Calculated properties

We ran HSE06 on r2SCAN geometries on a Ga atom (neighbours O at 1.86, 1.87, 1.94, 1.95 and 2.21 Å; nearest metal Ga at 2.73 Å; 2.01 Å from the defect) at an O vacancy holding one H (charge 0; as H on metal; the missing O was bonded to 2 Ga and 1 Zn; nearest metals Ga at 1.9 Å, Ga at 2.0 Å, Zn at 2.1 Å, Ga at 2.6 Å and Zn at 3.1 Å) in a-Ga-Zn-O (cation ratio Ga:Zn = 2:1) (remark: not checked against measurements; a learned potential made the glass; this method's Ga and In couplings were 30 to 70% too small in two measured radicals; the isotropic part lacks core polarization; this form is never the stable one in HSE06) and found that its isotropic average Tr(A)/3 of the ⁶⁹Ga hyperfine tensor is 86.0 MHz, its ⁶⁹Ga principal HFCC (smallest in magnitude) is 82.0 MHz, its ⁶⁹Ga hyperfine principal value (intermediate in magnitude) is 83.0 MHz and its ⁶⁹Ga hyperfine tensor eigenvalue of greatest magnitude is 93.0 MHz.

We ran HSE06 on r2SCAN geometries on a Ga atom (neighbours O at 1.81, 1.82 and 1.82 Å; nearest metal Ga at 2.78 Å; 1.75 Å from the defect) at an O vacancy (charge +1; the missing O was bonded to 2 Ga and 1 Zn; nearest metals Ga at 1.7 Å, Ga at 1.8 Å, Zn at 2.6 Å, Zn at 3.2 Å and Ga at 3.3 Å) in amorphous indium gallium zinc oxide with an atomic ratio of In:Ga:Zn = 1:3:6 (remark: not checked against measurements; a learned potential made the glass; this method's Ga and In couplings were 30 to 70% too small in two measured radicals; the isotropic part lacks core polarization; this form is never the stable one in HSE06) and found that its isotropic average Tr(A)/3 of the ⁶⁹Ga hyperfine tensor is 724 MHz, its ⁶⁹Ga principal HFCC (smallest in magnitude) is 665 MHz, its ⁶⁹Ga hyperfine principal value (intermediate in magnitude) is 665 MHz and its ⁶⁹Ga hyperfine tensor eigenvalue of greatest magnitude is 843 MHz.

We ran DFT (r2SCAN) on a Ga atom (neighbours O at 1.82, 1.86, 1.87 and 1.90 Å; nearest metal Zn at 2.98 Å; 4.54 Å from the defect) at an O vacancy (charge +1; the missing O was bonded to 1 Ga and 2 Zn; nearest metals Ga at 1.8 Å, Zn at 2.1 Å, Zn at 2.1 Å, Zn at 3.2 Å and Zn at 3.5 Å) in amorphous InGaZnO₄ generated with a cooling rate of 3 K/ps (remark: not checked against measurements; a learned potential made the glass; this method's Ga and In couplings were 30 to 70% too small in two measured radicals; the isotropic part lacks core polarization; this form is never the stable one in HSE06) and found that its isotropic average Tr(A)/3 of the ⁶⁹Ga hyperfine tensor is 85.5 MHz, its ⁶⁹Ga principal HFCC (smallest in magnitude) is 82.4 MHz, its ⁶⁹Ga hyperfine principal value (intermediate in magnitude) is 82.9 MHz and its ⁶⁹Ga hyperfine tensor eigenvalue of greatest magnitude is 91.0 MHz.

We ran DFT (r2SCAN) on a Ga atom (neighbours O at 1.84, 1.85, 1.88 and 1.95 Å; nearest metal Zn at 2.81 Å; 2.1 Å from the defect) at an O vacancy holding one H (charge 0; as H on metal; the missing O was bonded to 3 Ga; nearest metals Ga at 1.7 Å, Ga at 1.9 Å, Ga at 2.1 Å, Zn at 2.6 Å and Zn at 3.4 Å) in a-Ga-Zn-O (cation ratio Ga:Zn = 1:2) (remark: not checked against measurements; a learned potential made the glass; it may ionize in a larger cell; this method's Ga and In couplings were 30 to 70% too small in two measured radicals; the isotropic part lacks core polarization; this form is never the stable one in HSE06) and found that its isotropic average Tr(A)/3 of the ⁶⁹Ga hyperfine tensor is 203 MHz, its ⁶⁹Ga principal HFCC (smallest in magnitude) is 188 MHz, its ⁶⁹Ga hyperfine principal value (intermediate in magnitude) is 190 MHz and its ⁶⁹Ga hyperfine tensor eigenvalue of greatest magnitude is 231 MHz.

We ran HSE06 on r2SCAN geometries on a Ga atom (neighbours O at 1.85, 1.86, 1.87 and 1.96 Å; nearest metal Ga at 3.03 Å; 2.27 Å from the defect) at an O vacancy (charge +1; the missing O was bonded to 3 Ga; nearest metals Ga at 1.7 Å, Ga at 2.3 Å, Ga at 3.1 Å, Ga at 3.3 Å and Ga at 3.6 Å) in amorphous Ga2O3 (remark: not checked against measurements; a learned potential made the glass; this method's Ga and In couplings were 30 to 70% too small in two measured radicals; the isotropic part lacks core polarization; this form is never the stable one in HSE06) and found that its isotropic average Tr(A)/3 of the ⁶⁹Ga hyperfine tensor is -12.1 MHz, its ⁶⁹Ga principal HFCC (smallest in magnitude) is -1.1 MHz, its ⁶⁹Ga hyperfine principal value (intermediate in magnitude) is -16.6 MHz and its ⁶⁹Ga hyperfine tensor eigenvalue of greatest magnitude is -18.7 MHz.

We ran DFT (r2SCAN) on a Ga atom (neighbours O at 1.82, 1.87 and 1.90 Å; H at 1.73 Å; nearest metal Ga at 2.59 Å; 1.63 Å from the defect) at an O vacancy holding one H (charge 0; as H on metal; the missing O was bonded to 2 Ga and 1 Zn; nearest metals Ga at 1.6 Å, Ga at 1.9 Å, Zn at 2.2 Å, Ga at 3.2 Å and Ga at 3.3 Å) in amorphous In-Ga-Zn oxide (In:Ga:Zn = 1:3:2) (remark: not checked against measurements; a learned potential made the glass; this method's Ga and In couplings were 30 to 70% too small in two measured radicals; the isotropic part lacks core polarization; this form is never the stable one in HSE06) and found that its isotropic average Tr(A)/3 of the ⁶⁹Ga hyperfine tensor is 140 MHz, its ⁶⁹Ga principal HFCC (smallest in magnitude) is 110 MHz, its ⁶⁹Ga hyperfine principal value (intermediate in magnitude) is 113 MHz and its ⁶⁹Ga hyperfine tensor eigenvalue of greatest magnitude is 196 MHz.

We ran HSE06 on r2SCAN geometries on a Ga atom (neighbours O at 1.81, 1.86 and 1.89 Å; nearest metal Zn at 2.54 Å; 2.2 Å from the defect) with the most spin in its sphere at an O vacancy holding one H (charge 0; as H on metal; the missing O was bonded to 1 Ga and 3 Zn; nearest metals Zn at 1.7 Å, Zn at 2.0 Å, Ga at 2.2 Å, Zn at 2.7 Å and Ga at 3.3 Å) in a-Ga-Zn-O (cation ratio Ga:Zn = 1:1) (remark: not checked against measurements; a learned potential made the glass; this method's Ga and In couplings were 30 to 70% too small in two measured radicals; the isotropic part lacks core polarization; this form is never the stable one in HSE06) and found that its isotropic average Tr(A)/3 of the ⁶⁹Ga hyperfine tensor is 1517 MHz, its ⁶⁹Ga principal HFCC (smallest in magnitude) is 1447 MHz, its ⁶⁹Ga hyperfine principal value (intermediate in magnitude) is 1455 MHz and its ⁶⁹Ga hyperfine tensor eigenvalue of greatest magnitude is 1649 MHz.

We ran HSE06 on r2SCAN geometries on a Ga atom (neighbours O at 1.88, 1.93, 1.93, 1.97 and 2.10 Å; nearest metal In at 3.11 Å; 7.08 Å from the defect) at an O vacancy holding one H (charge 0; as H on metal; the missing O was bonded to 3 Ga; nearest metals Ga at 1.8 Å, Ga at 1.8 Å, Ga at 2.4 Å, Ga at 3.4 Å and Ga at 3.5 Å) in a-In-Ga-O (cation ratio In:Ga = 1:5) (remark: not checked against measurements; a learned potential made the glass; this method's Ga and In couplings were 30 to 70% too small in two measured radicals; the isotropic part lacks core polarization; this form is never the stable one in HSE06) and found that its isotropic average Tr(A)/3 of the ⁶⁹Ga hyperfine tensor is 27.4 MHz, its ⁶⁹Ga principal HFCC (smallest in magnitude) is 25.8 MHz, its ⁶⁹Ga hyperfine principal value (intermediate in magnitude) is 26.0 MHz and its ⁶⁹Ga hyperfine tensor eigenvalue of greatest magnitude is 30.2 MHz.

We ran HSE06 on r2SCAN geometries on a Ga atom (neighbours O at 1.83, 1.83, 1.88 and 1.89 Å; nearest metal Zn at 2.79 Å; 4.19 Å from the defect) at an O vacancy (charge +1; the missing O was bonded to 2 In and 1 Ga; nearest metals Ga at 1.6 Å, In at 2.5 Å, In at 2.6 Å, Zn at 2.9 Å and Ga at 2.9 Å) in amorphous indium gallium zinc oxide with an atomic ratio of In:Ga:Zn = 2:3:1 (remark: not checked against measurements; a learned potential made the glass; this method's Ga and In couplings were 30 to 70% too small in two measured radicals; the isotropic part lacks core polarization; this form is never the stable one in HSE06) and found that its isotropic average Tr(A)/3 of the ⁶⁹Ga hyperfine tensor is 112 MHz, its ⁶⁹Ga principal HFCC (smallest in magnitude) is 107 MHz, its ⁶⁹Ga hyperfine principal value (intermediate in magnitude) is 108 MHz and its ⁶⁹Ga hyperfine tensor eigenvalue of greatest magnitude is 120 MHz.

When a Ga atom (neighbours O at 1.84, 1.87 and 1.88 Å; nearest metal In at 3.03 Å; 1.68 Å from the defect) with the most spin in its sphere at an O vacancy (charge +1; the missing O was bonded to 2 Ga and 1 Zn; nearest metals Ga at 1.7 Å, Zn at 2.0 Å, Ga at 2.3 Å, Zn at 3.0 Å and In at 3.1 Å) in amorphous indium gallium zinc oxide with an atomic ratio of In:Ga:Zn = 2:1:2 is calculated with LAK on r2SCAN geometries (remark: not checked against measurements; a learned potential made the glass; it may ionize in a larger cell; the isotropic part lacks core polarization; this form is never the stable one in HSE06), the isotropic average Tr(A)/3 of the ⁶⁹Ga hyperfine tensor is 2219 MHz, the ⁶⁹Ga principal HFCC (smallest in magnitude) is 2150 MHz, the ⁶⁹Ga hyperfine principal value (intermediate in magnitude) is 2153 MHz and the ⁶⁹Ga hyperfine tensor eigenvalue of greatest magnitude is 2355 MHz.

When a Ga atom (neighbours O at 1.87, 1.88, 1.89 and 1.89 Å; nearest metal Ga at 2.92 Å; 1.98 Å from the defect) at an O vacancy (charge +1; the missing O was bonded to 2 Ga and 1 Zn; nearest metals Ga at 1.9 Å, Ga at 2.0 Å, Zn at 2.5 Å, Ga at 3.0 Å and Ga at 3.2 Å) in a-Ga-Zn-O (cation ratio Ga:Zn = 5:1) is calculated with LAK on r2SCAN geometries (remark: not checked against measurements; a learned potential made the glass; the isotropic part lacks core polarization; this form is never the stable one in HSE06), the isotropic average Tr(A)/3 of the ⁶⁹Ga hyperfine tensor is 380 MHz, the ⁶⁹Ga principal HFCC (smallest in magnitude) is 357 MHz, the ⁶⁹Ga hyperfine principal value (intermediate in magnitude) is 358 MHz and the ⁶⁹Ga hyperfine tensor eigenvalue of greatest magnitude is 425 MHz.

When a Ga atom (neighbours O at 1.83, 1.88, 1.89 and 1.90 Å; nearest metal Zn at 2.94 Å; 2.71 Å from the defect) at interstitial H (charge 0; as H on metal; nearest metals Zn at 1.7 Å, Ga at 2.1 Å, Ga at 2.6 Å, Ga at 2.7 Å and Ga at 3.1 Å) in amorphous indium gallium zinc oxide with an atomic ratio of In:Ga:Zn = 1:4:1 is calculated with LAK on r2SCAN geometries (remark: a learned potential made the glass; the isotropic part lacks core polarization; this form is never the stable one in HSE06), the isotropic average Tr(A)/3 of the ⁶⁹Ga hyperfine tensor is -25.8 MHz, the ⁶⁹Ga principal HFCC (smallest in magnitude) is -25.1 MHz, the ⁶⁹Ga hyperfine principal value (intermediate in magnitude) is -25.5 MHz and the ⁶⁹Ga hyperfine tensor eigenvalue of greatest magnitude is -26.8 MHz.

When a Ga atom (neighbours O at 1.78, 1.80 and 1.85 Å; nearest metal In at 3.04 Å; 2.18 Å from the defect) at an O vacancy (charge +1; the missing O was bonded to 3 In and 1 Ga; nearest metals In at 1.9 Å, Ga at 2.2 Å, In at 2.7 Å, In at 3.4 Å and In at 3.6 Å) in amorphous indium gallium zinc oxide with an atomic ratio of In:Ga:Zn = 2:1:1 is calculated with HSE06 on r2SCAN geometries (remark: not checked against measurements; a learned potential made the glass; this method's Ga and In couplings were 30 to 70% too small in two measured radicals; the isotropic part lacks core polarization; this form is never the stable one in HSE06), the isotropic average Tr(A)/3 of the ⁶⁹Ga hyperfine tensor is 553 MHz, the ⁶⁹Ga principal HFCC (smallest in magnitude) is 510 MHz, the ⁶⁹Ga hyperfine principal value (intermediate in magnitude) is 510 MHz and the ⁶⁹Ga hyperfine tensor eigenvalue of greatest magnitude is 640 MHz.

When a Ga atom (neighbours O at 1.85, 1.86 and 1.92 Å; nearest metal Ga at 3.12 Å; 1.73 Å from the defect) with the most spin in its sphere at an O vacancy (charge +1; the missing O was bonded to 1 Ga and 2 Zn; nearest metals Ga at 1.7 Å, Zn at 1.9 Å, Zn at 2.3 Å, Zn at 3.3 Å and Zn at 3.6 Å) in a-Ga-Zn-O (cation ratio Ga:Zn = 1:5) is calculated with HSE06 on r2SCAN geometries (remark: not checked against measurements; a learned potential made the glass; the structure isn't a minimum in HSE06; this method's Ga and In couplings were 30 to 70% too small in two measured radicals; the isotropic part lacks core polarization; this form is never the stable one in HSE06), the isotropic average Tr(A)/3 of the ⁶⁹Ga hyperfine tensor is 1802 MHz, the ⁶⁹Ga principal HFCC (smallest in magnitude) is 1730 MHz, the ⁶⁹Ga hyperfine principal value (intermediate in magnitude) is 1731 MHz and the ⁶⁹Ga hyperfine tensor eigenvalue of greatest magnitude is 1945 MHz.

We ran LAK on r2SCAN geometries on a Ga atom (neighbours O at 1.82, 1.88 and 1.92 Å; nearest metal Zn at 3.17 Å; 1.9 Å from the defect) with the most spin in its sphere at an O vacancy (charge +1; the missing O was bonded to 1 In, 1 Ga and 1 Zn; nearest metals Ga at 1.9 Å, Zn at 2.3 Å, In at 2.5 Å, Ga at 3.2 Å and Zn at 3.2 Å) in amorphous indium gallium zinc oxide with an atomic ratio of In:Ga:Zn = 1:2:1 (remark: not checked against measurements; a learned potential made the glass; the isotropic part lacks core polarization; this form is never the stable one in HSE06) and found that its isotropic average Tr(A)/3 of the ⁶⁹Ga hyperfine tensor is 2091 MHz, its ⁶⁹Ga principal HFCC (smallest in magnitude) is 2031 MHz, its ⁶⁹Ga hyperfine principal value (intermediate in magnitude) is 2031 MHz and its ⁶⁹Ga hyperfine tensor eigenvalue of greatest magnitude is 2210 MHz.

When a Ga atom (neighbours O at 1.81, 1.86 and 1.87 Å; nearest metal Ga at 3.12 Å; 1.83 Å from the defect) with the most spin in its sphere at an O vacancy (charge +1; the missing O was bonded to 2 In and 1 Ga; nearest metals Ga at 1.8 Å, In at 2.2 Å, In at 2.6 Å, In at 3.2 Å and In at 3.4 Å) in a-In-Ga-O (cation ratio In:Ga = 2:1) is calculated with LAK on r2SCAN geometries (remark: not checked against measurements; a learned potential made the glass; it may ionize in a larger cell; the isotropic part lacks core polarization; this form is never the stable one in HSE06), the isotropic average Tr(A)/3 of the ⁶⁹Ga hyperfine tensor is 1421 MHz, the ⁶⁹Ga principal HFCC (smallest in magnitude) is 1357 MHz, the ⁶⁹Ga hyperfine principal value (intermediate in magnitude) is 1360 MHz and the ⁶⁹Ga hyperfine tensor eigenvalue of greatest magnitude is 1544 MHz.